compound & case & method & remark & result \\
\hline
rutile TiO2 & (111) film at +2% biaxial strain, space group C2, the ideal rutile cell's axes a ≤ b, single domain at 0 K and fixed strain & GGA-PBEsol & the same calculation in r2SCAN+rVV10 missed its lab check; functionals give different space groups; seems to include a switch that may be irreversible; undoped rutile TiO2 comes out much too soft & out-of-plane ε_r between E = −1 and +1 MV/cm 341; through-thickness polarization induced by a 1 MV/cm field 30.12 μC/cm²; dielectric energy storage density under a field of 1 MV/cm perpendicular to the film 14.04 J/cm³ \\
BaZrO₃ with the perovskite structure & (111) layer, 0% equibiaxial strain, C2/c monodomain, pc axes a ≤ b ≤ c, constant-strain conditions at 0 K & LDA & not checked against measurements; its symmetry isn't settled & out-of-plane ε_r between E = −1 and +1 MV/cm 47.7; through-thickness polarization induced by a 1 MV/cm field 4.13 μC/cm²; dielectric energy storage density under a field of 1 MV/cm perpendicular to the film 2.08 J/cm³ \\
anatase TiO2 with 4 Al for Ti and 4 Ta for Ti in 8 formula units & lowest arrangement found, stress-free, space group P2/c, the ideal anatase cell's axes a ≤ b, single domain at 0 K and fixed strain & GGA-PBEsol & the same calculation in r2SCAN+rVV10 missed its lab check & ε_r along c between E = −1 and +1 MV/cm 14.7; induced polarisation along the c axis at 1 MV/cm 1.21 μC/cm²; charged energy density for a c-axis field of 1 MV/cm 0.60 J/cm³ \\
anatase-type TiO₂ with Ti-site co-doping by 1 Sr and 2 Ta per 8 formula units & space group P1, lowest-energy configuration sampled, fully relaxed at zero pressure, a ≤ b in the parent anatase frame, single domain, strain held fixed, 0 K & r2SCAN+rVV10 with PBEsol's Born charges and ε∞ & this method missed its lab check; the cell is polar, so this may be a frozen ferroelectric's response & effective k value along b over ±1 MV/cm 60.5; electric-field-induced polarisation at 1 MV/cm along the stiffer of +b and −b 4.78 μC/cm²; dielectric energy density at 1 MV/cm applied in the less easily polarised sense of the b axis 2.34 J/cm³; field-induced polarization at 1 MV/cm along b in the softer sense 5.75 μC/cm²; ESD at 1 MV/cm along b (softer bias polarity) 3.01 J/cm³ \\
LaAlO₃ with the perovskite structure & epitaxial (001) film at 0% misfit strain, C2/c symmetry, a_pc ≤ b_pc, single-domain state at 0 K, strain held fixed & r2SCAN+rVV10 with PBEsol's Born charges and ε∞ & not checked against measurements; its symmetry isn't settled & out-of-plane ε_r between E = −1 and +1 MV/cm 26.3; through-thickness polarization induced by a 1 MV/cm field 2.24 μC/cm²; dielectric energy storage density under a field of 1 MV/cm perpendicular to the film 1.12 J/cm³ \\
TiO₂ in the rutile structure with Al on 2 of the Ti sites and 1 O site left vacant in 16 formula units & lowest-energy configuration found, (001) film under +1% biaxial strain, space group Cm, ideal rutile axes with a ≤ b, single domain at 0 K and constant strain & GGA-PBEsol & the same calculation in r2SCAN+rVV10 missed its lab check; the rutile cell can't hold a distortion that may lower it; functionals disagree on whether it's polar; seems to include a switch that may be irreversible; the cell is polar, so this may be a frozen ferroelectric's response; undoped rutile TiO2 comes out much too soft & out-of-plane ε_r between E = −1 and +1 MV/cm 283; through-thickness polarization induced by a 1 MV/cm field (polarity with the weaker response) 9.54 μC/cm²; energy-storage density W at 1 MV/cm normal to the film in the stiffer sense 4.23 J/cm³ \\
perovskite CaTiO3 with 6 Hf for Ti in 8 formula units & one quasi-random cell, stress-free, space group P1, pseudocubic axes a ≤ b ≤ c, single domain at 0 K and fixed strain & LDA & not checked against measurements; the cell is polar, so this may be a frozen ferroelectric's response; r2SCAN+rVV10 overestimates undoped CaTiO3's permittivity & ε_r along a between E = −1 and +1 MV/cm 51.9; dielectric polarisation induced along a by a 1 MV cm⁻¹ field in the lower-permittivity sense 4.48 μC/cm²; energy storage density at 1 MV/cm along the a axis, in the stiffer sense 2.21 J/cm³; a-axis polarisation induced by a field of 1 MV/cm in the more polarisable sense 4.53 μC/cm²; capacitive energy density at an a-axis electric field of 1 MV/cm with the softer polarity 2.24 J/cm³ \\
(La, Al) co-doped Ruddlesden-Popper Sr₃Ti₂O₇ (2 La on Sr sites and 2 Al on Ti sites per 2 formula units) & lowest arrangement found, stress-free, space group P21/m, the ideal Ruddlesden-Popper cell's axes a ≤ b, single domain at 0 K and fixed strain & GGA-PBEsol & the same calculation in r2SCAN+rVV10 missed its lab check; its symmetry isn't settled & effective k value along b over ±1 MV/cm 35.4; field-induced polarization along b at 1 MV/cm 3.04 μC/cm²; energy-storage density W at E = 1 MV/cm (E ∥ b) 1.52 J/cm³ \\
anatase TiO₂:Bi (2 Bi replacing Ti, 1 O vacancy, 8-formula-unit cell) & most stable configuration found, cell and ions fully relaxed, P-1 symmetry, ideal anatase axes (a ≤ b), single-domain response at fixed strain, T = 0 K & GGA-PBEsol & the same calculation in r2SCAN+rVV10 missed its lab check; the anatase cell is probably only metastable & effective k value along b over ±1 MV/cm 32.6; field-induced polarization along b at 1 MV/cm 2.80 μC/cm²; energy-storage density W at E = 1 MV/cm (E ∥ b) 1.41 J/cm³ \\
perovskite CaTiO3 with 1 Y for Ti and 1 Ta for Ti in 8 formula units & lowest arrangement found, stress-free, space group P1, pseudocubic axes a ≤ b ≤ c, single domain at 0 K and fixed strain & LDA & the same calculation in r2SCAN+rVV10 missed its lab check; the cell is polar, so this may be a frozen ferroelectric's response; r2SCAN+rVV10 overestimates undoped CaTiO3's permittivity & effective k value along b over ±1 MV/cm 115; electric-field-induced polarisation at 1 MV/cm along the stiffer of +b and −b 9.45 μC/cm²; dielectric energy density at 1 MV/cm applied in the less easily polarised sense of the b axis 4.04 J/cm³; field-induced polarization at 1 MV/cm along b in the softer sense 10.75 μC/cm²; ESD at 1 MV/cm along b (softer bias polarity) 4.89 J/cm³ \\
anatase TiO₂ with 1 Ti replaced by Sn in a supercell of 16 formula units & stress-free, space group P-4m2, the ideal anatase cell's axes a ≤ b, single domain at 0 K and fixed strain & GGA-PBEsol & the same calculation in r2SCAN+rVV10 missed its lab check & effective k value along b over ±1 MV/cm 60.9; field-induced polarization along b at 1 MV/cm 5.30 μC/cm²; energy-storage density W at E = 1 MV/cm (E ∥ b) 2.63 J/cm³ \\
TiO₂ in the rutile structure with Sc on 2 of the Ti sites and 1 O site left vacant in 8 formula units & lowest-energy ordering sampled, (110) thin film, biaxial misfit strain of +2%, Imm2 structure, undistorted rutile axes labeled so that a ≤ b, clamped single domain at 0 K & LDA & the same calculation in r2SCAN+rVV10 missed its lab check; functionals disagree on whether it's polar; for one orientation of the dopants; undoped rutile TiO2 comes out much too soft & out-of-plane ε_r between E = −1 and +1 MV/cm 25.2; through-thickness polarization induced by a 1 MV/cm field (polarity with the weaker response) 2.03 μC/cm²; energy-storage density W at 1 MV/cm normal to the film in the stiffer sense 0.99 J/cm³ \\
rutile-type TiO₂ with 1 Pb on the Ti sublattice and 2 F on the O sublattice per 8-formula-unit cell & clamped single-domain crystal at 0 K, lowest-energy atomic arrangement found, optimized at zero stress, space group Imm2, referred to ideal rutile axes a ≤ b & GGA-PBEsol & the same calculation in r2SCAN+rVV10 missed its lab check; undoped rutile TiO2 comes out much too soft & effective k value along b over ±1 MV/cm 36.3; electric-field-induced polarisation at 1 MV/cm along the stiffer of +b and −b 3.10 μC/cm²; dielectric energy density at 1 MV/cm applied in the less easily polarised sense of the b axis 1.54 J/cm³; field-induced polarization at 1 MV/cm along b in the softer sense 3.15 μC/cm²; ESD at 1 MV/cm along b (softer bias polarity) 1.57 J/cm³ \\
(111)-oriented SrTiO₃/CaHfO₃ perovskite superlattice & 2 and 2 cation planes in turn, stress-free, space group R3, pseudocubic axes a ≤ b ≤ c, single domain at 0 K and fixed strain & LDA & the same calculation in r2SCAN+rVV10 missed its lab check; the cell is polar, so this may be a frozen ferroelectric's response; omits the quantum motion that keeps real SrTiO3 non-polar & cross-plane relative permittivity ε_r between applied fields of ±1 MV/cm 33.9; polarization induced by 1 MV/cm (normal to the layers, in the stiffer sense) 2.80 μC/cm²; energy density stored at 1 MV/cm (normal to the layers, in the stiffer sense) 1.38 J/cm³; polarization induced by 1 MV/cm (normal to the layers, in the softer sense) 3.02 μC/cm²; energy density stored at 1 MV/cm (normal to the layers, in the softer sense) 1.52 J/cm³ \\
SrTiO₃ with the perovskite structure & (110) film at +1% biaxial strain, space group Cc, pseudocubic axes a ≤ b, single domain at 0 K and fixed strain & GGA-PBEsol & the same calculation in r2SCAN+rVV10 missed its lab check; seems to include a switch that may be irreversible; the cell is polar, so this may be a frozen ferroelectric's response; omits the quantum motion that keeps real SrTiO3 non-polar & out-of-plane ε_r between E = −1 and +1 MV/cm 286; through-thickness polarization induced by a 1 MV/cm field (polarity with the weaker response) 10.55 μC/cm²; energy-storage density W at 1 MV/cm normal to the film in the stiffer sense 4.40 J/cm³ \\
Al-doped rutile TiO₂ with 1 Al replacing Ti and 1 interstitial H per 8 formula units & fully strained single-domain (110) epilayer on IrO₂, lowest-energy configuration sampled, SG P1, axes as in ideal rutile, a ≤ b, at 0 K and constant strain & r2SCAN+rVV10 with PBEsol's Born charges and ε∞ & this method missed its lab check; the cell is polar, so this may be a frozen ferroelectric's response; undoped rutile TiO2 comes out much too soft & out-of-plane ε_r between E = −1 and +1 MV/cm 91.6; through-thickness polarization induced by a 1 MV/cm field (polarity with the weaker response) 7.33 μC/cm²; energy-storage density W at 1 MV/cm normal to the film in the stiffer sense 3.56 J/cm³ \\
anatase-type TiO₂ with Ti-site co-doping by 4 Sc and 4 Ta per 8 formula units & most stable configuration found, cell and ions fully relaxed, P2/c symmetry, ideal anatase axes (a ≤ b), single-domain response at fixed strain, T = 0 K & LDA & the same calculation in r2SCAN+rVV10 missed its lab check & effective k value along b over ±1 MV/cm 15.6; field-induced polarization along b at 1 MV/cm 1.29 μC/cm²; energy-storage density W at E = 1 MV/cm (E ∥ b) 0.64 J/cm³ \\
rutile TiO₂ & (110) film strained 50% of the way to the lattice of MoO2, space group Imma, the ideal rutile cell's axes a ≤ b, single domain at 0 K and fixed strain & GGA-PBEsol & the same calculation in r2SCAN+rVV10 missed its lab check; undoped rutile TiO2 comes out much too soft & out-of-plane ε_r between E = −1 and +1 MV/cm 114; through-thickness polarization induced by a 1 MV/cm field 10.01 μC/cm²; dielectric energy storage density under a field of 1 MV/cm perpendicular to the film 4.76 J/cm³ \\
cell of 16 MgO formula units in the NaCl structure with 1 Be substituting for Mg & (111) film at +2% biaxial strain, space group Cm, pseudocubic axes a ≤ b ≤ c, single domain at 0 K and fixed strain & r2SCAN+rVV10 with PBEsol's Born charges and ε∞ & not checked against measurements; r2SCAN+rVV10 misses the rise in permittivity seen in real (Be,Mg)O films & out-of-plane ε_r between E = −1 and +1 MV/cm 10.3; through-thickness polarization induced by a 1 MV/cm field 0.83 μC/cm²; dielectric energy storage density under a field of 1 MV/cm perpendicular to the film 0.41 J/cm³ \\
perovskite CaTiO₃ with 2 Ca replaced by La and 2 Ti by Al in a supercell of 8 formula units & single-domain crystal at 0 K modeled by one zero-stress SQS, strain held fixed, space group P1, pseudocubic lattice constants a ≤ b ≤ c & r2SCAN+rVV10 with PBEsol's Born charges and ε∞ & this method missed its lab check; the perovskite cell's tilts and polarity may come from its cation order; the cell is polar, so this may be a frozen ferroelectric's response; r2SCAN+rVV10 overestimates undoped CaTiO3's permittivity & ε_r along a between E = −1 and +1 MV/cm 80.7; dielectric polarisation induced along a by a 1 MV cm⁻¹ field in the lower-permittivity sense 6.44 μC/cm²; energy storage density at 1 MV/cm along the a axis, in the stiffer sense 2.99 J/cm³; a-axis polarisation induced by a field of 1 MV/cm in the more polarisable sense 7.68 μC/cm²; capacitive energy density at an a-axis electric field of 1 MV/cm with the softer polarity 3.67 J/cm³ \\
Ca-substituted perovskite SrTiO₃ (4 Ca on Sr sites per 8 formula units) & one quasi-random cell, (001) film at -3% biaxial strain, space group P42mc, pseudocubic axes a ≤ b, single domain at 0 K and fixed strain & LDA & the same calculation in r2SCAN+rVV10 missed its lab check; the perovskite cell's tilts and polarity may come from its cation order; for one orientation of the dopants; the cell is polar, so this may be a frozen ferroelectric's response; omits the quantum motion that keeps real SrTiO3 non-polar & out-of-plane ε_r between E = −1 and +1 MV/cm 32.8; through-thickness polarization induced by a 1 MV/cm field (polarity with the weaker response) 2.66 μC/cm²; energy-storage density W at 1 MV/cm normal to the film in the stiffer sense 1.31 J/cm³ \\
rutile-type TiO₂ with 1 Zn and 1 W substituted on the Ti sublattice per 8-formula-unit cell & lowest-energy configuration found, relaxed to zero stress, space group P1, ideal rutile axes with a ≤ b, single domain at 0 K and constant strain & GGA-PBEsol & the same calculation in r2SCAN+rVV10 missed its lab check; functionals give different space groups; the cell is polar, so this may be a frozen ferroelectric's response; undoped rutile TiO2 comes out much too soft & effective k value along b over ±1 MV/cm 129; electric-field-induced polarisation at 1 MV/cm along the stiffer of +b and −b 10.20 μC/cm²; dielectric energy density at 1 MV/cm applied in the less easily polarised sense of the b axis 4.51 J/cm³; field-induced polarization at 1 MV/cm along b in the softer sense 12.48 μC/cm²; ESD at 1 MV/cm along b (softer bias polarity) 4.43 J/cm³ \\
rock-salt polymorph of MgO & (001) film clamped to the lattice of TiN, space group I4/mmm, pseudocubic axes a ≤ b, single domain at 0 K and fixed strain & LDA & not checked against measurements; functionals give different space groups; r2SCAN+rVV10 misses the rise in permittivity seen in real (Be,Mg)O films & out-of-plane ε_r between E = −1 and +1 MV/cm 9.17; through-thickness polarization induced by a 1 MV/cm field 0.72 μC/cm²; dielectric energy storage density under a field of 1 MV/cm perpendicular to the film 0.36 J/cm³ \\
SrHfO₃ with the perovskite structure & (001) film, biaxial ε_∥ = +2%, SG Pnma, pc axes a ≤ b, monodomain, 0 K, const. strain & r2SCAN+rVV10 with PBEsol's Born charges and ε∞ & not checked against measurements & out-of-plane ε_r between E = −1 and +1 MV/cm 25.8; through-thickness polarization induced by a 1 MV/cm field 2.20 μC/cm²; dielectric energy storage density under a field of 1 MV/cm perpendicular to the film 1.10 J/cm³ \\
anatase TiO₂ supercell of 16 formula units with 1 Ga substituting for Ti and 1 Cl for O & space group P1, lowest-energy configuration sampled, fully relaxed at zero pressure, a ≤ b in the parent anatase frame, single domain, strain held fixed, 0 K & r2SCAN+rVV10 with PBEsol's Born charges and ε∞ & this method missed its lab check; the cell is polar, so this may be a frozen ferroelectric's response & effective k value along b over ±1 MV/cm 57.8; electric-field-induced polarisation at 1 MV/cm along the stiffer of +b and −b 4.98 μC/cm²; dielectric energy density at 1 MV/cm applied in the less easily polarised sense of the b axis 2.47 J/cm³; field-induced polarization at 1 MV/cm along b in the softer sense 5.08 μC/cm²; ESD at 1 MV/cm along b (softer bias polarity) 2.54 J/cm³ \\
perovskite SrTiO3 with 1 Bi for Sr and 1 Na for Sr in 4 formula units & lowest arrangement found, stress-free, space group Pm, pseudocubic axes a ≤ b ≤ c, single domain at 0 K and fixed strain & r2SCAN+rVV10 with PBEsol's Born charges and ε∞ & this method missed its lab check; the cell is polar, so this may be a frozen ferroelectric's response; omits the quantum motion that keeps real SrTiO3 non-polar & effective k value along b over ±1 MV/cm 71.9; field-induced polarization along b at 1 MV/cm 6.28 μC/cm²; energy-storage density W at E = 1 MV/cm (E ∥ b) 3.02 J/cm³ \\
perovskite CaTiO3 & (001) film at +1% biaxial strain, space group P1, pseudocubic axes a ≤ b, single domain at 0 K and fixed strain & r2SCAN+rVV10 with PBEsol's Born charges and ε∞ & this method missed its lab check; functionals disagree on how polar it is; the cell is polar, so this may be a frozen ferroelectric's response; r2SCAN+rVV10 overestimates undoped CaTiO3's permittivity & out-of-plane ε_r between E = −1 and +1 MV/cm 136; through-thickness polarization induced by a 1 MV/cm field (polarity with the weaker response) 11.57 μC/cm²; energy-storage density W at 1 MV/cm normal to the film in the stiffer sense 5.29 J/cm³ \\
perovskite SrTiO3 with 1 Ba for Sr in 8 formula units & stress-free, space group R3m, pseudocubic axes a ≤ b ≤ c, single domain at 0 K and fixed strain & r2SCAN+rVV10 with PBEsol's Born charges and ε∞ & this method missed its lab check; functionals disagree on how polar it is; seems to include a switch that may be irreversible; the cell is polar, so this may be a frozen ferroelectric's response; omits the quantum motion that keeps real SrTiO3 non-polar & ε_r along c between E = −1 and +1 MV/cm 253; electric polarisation induced by a 1 MV/cm field in the less polarisable sense of the c axis 11.41 μC/cm²; stored energy per unit volume at 1 MV/cm applied along c in the stiffer sense 4.48 J/cm³; electric polarisation induced by a 1 MV/cm field in the more polarisable sense of the c axis 33.19 μC/cm²; ESD at 1 MV/cm (along c, softer polarity) 4.80 J/cm³ \\
rock-salt polymorph of MgO & epitaxial (001) film at +1% misfit strain, I4/mmm symmetry, a_pc ≤ b_pc, single-domain state at 0 K, strain held fixed & GGA-PBEsol & not checked against measurements; r2SCAN+rVV10 misses the rise in permittivity seen in real (Be,Mg)O films & out-of-plane ε_r between E = −1 and +1 MV/cm 9.23; through-thickness polarization induced by a 1 MV/cm field 0.73 μC/cm²; dielectric energy storage density under a field of 1 MV/cm perpendicular to the film 0.36 J/cm³ \\
anatase TiO₂ with 1 Ti replaced by Zr in a supercell of 8 formula units & (001) film coherently strained by 0% in plane, P-42m, undistorted anatase frame with a ≤ b, monodomain at 0 K and fixed strain & GGA-PBEsol & the same calculation in r2SCAN+rVV10 missed its lab check & out-of-plane ε_r between E = −1 and +1 MV/cm 27.2; through-thickness polarization induced by a 1 MV/cm field 2.32 μC/cm²; dielectric energy storage density under a field of 1 MV/cm perpendicular to the film 1.15 J/cm³ \\
anatase TiO₂ with 1 Ti replaced by Sn in a supercell of 8 formula units & (001) film coherently strained by -2% in plane, P-42m, undistorted anatase frame with a ≤ b, monodomain at 0 K and fixed strain & GGA-PBEsol & the same calculation in r2SCAN+rVV10 missed its lab check & out-of-plane ε_r between E = −1 and +1 MV/cm 23.7; through-thickness polarization induced by a 1 MV/cm field 2.01 μC/cm²; dielectric energy storage density under a field of 1 MV/cm perpendicular to the film 0.99 J/cm³ \\
cell of 16 MgO formula units in the NaCl structure with 1 Sr substituting for Mg & stress-free, space group Im-3m, pseudocubic axes a ≤ b ≤ c, single domain at 0 K and fixed strain & LDA & not checked against measurements; r2SCAN+rVV10 misses the rise in permittivity seen in real (Be,Mg)O films & ε_r along c between E = −1 and +1 MV/cm 12.1; induced polarisation along the c axis at 1 MV/cm 0.98 μC/cm²; charged energy density for a c-axis field of 1 MV/cm 0.49 J/cm³ \\